Computed values

DFT (r2SCAN) predicts that K3BAs2 in C2/c has an average As nearest-neighbor distance of 1.868 angstrom. DFT (r2SCAN) predicts that AlInGaBSb3As in Pm has an average As nearest-neighbor distance of 2.354 angstrom and an average Sb nearest-neighbor distance of 2.406 angstrom. DFT (r2SCAN) predicts that Al3BSb2As2 in Amm2 has an average As nearest-neighbor distance of 2.385 angstrom.